## Mg substituting for Al at the Σ5 (310)[001] symmetric tilt grain boundary in IrAl with the CsCl structure, area per solute atom of 0.85 nm²
RPBE results
remark: not checked against measurements
segregation energy at the most stable site, relative to a substitutional site in bulk IrAl (negative = favorable segregation): -0.01 eV